Calculated properties

With r2SCAN meta-GGA, we obtain for In7P3As3Sb (R3m) a V/N of 28.2 Å3/atom. Calculations on Ga1 N6 Sc3 Y2 (P-6m2) with rev-vdW-DF2 yield a V/N of 14.4 Å3/atom. With r2SCAN meta-GGA, we obtain for Cs1 H2 P1 (Amm2) a V/N of 22.5 Å3/atom. With HSE06 hybrid DFT, we obtain for Cs3 H1 O4 S1 (P-43m) a V/N of 24.3 Å3/atom.